DFT results

[PBE0@PBE] GeI2, sheet: ionization potential = 6.8 eV
[PET-MAD-S 1.6 (machine-learned potential)] chalcopyrite silver aluminium selenide: lowest optical phonon at the zone centre (negative if imaginary) = 35.27 cm⁻¹
[LAK] L12 Fe3Ga (space group Pm-3m), -2.4% uniaxial strain along [001]: magnetic moment = 1.9 μB/atom
[LDA] FePS4, isolated sheet: electron affinity = 5.2 eV